Simulation summary

- TiNbGaC (Pm): r2SCAN mean distance from the Ti site to its 3 nearest neighbours 2.137 Å
- Ti₂RuFeO₆ (Cm): r2SCAN mean distance from the Ti site to its 3 nearest neighbours 1.907 Å
- Ca₂TiSnPN₃ (Pm): r2SCAN mean distance from the Ti site to its 3 nearest neighbours 2.044 Å
- TaNb₄TiC₃ (Cm): r2SCAN mean distance from the Ti site to its 3 nearest neighbours 2.145 Å